Calculated properties

According to GFN1-xTB (tight binding), ordered Ge0.1Si0.9 (space group Cm, #8) has a lowest zone-center optical phonon frequency (negative if imaginary) of 89.05 cm⁻¹.
According to EAM (force field), CoPd2Ni3 (space group C2, #5) has a lowest zone-center optical phonon frequency (negative if imaginary) of 83.83 cm⁻¹.
At the r2SCAN+D4 level, WZ InP shows a lowest zone-center optical phonon frequency (negative if imaginary) of 53.13 cm⁻¹.
According to PBEsol, ordered CdS0.5Te0.5 (space group P3m1, #156) has a lowest zone-center optical phonon frequency (negative if imaginary) of 27.35 cm⁻¹.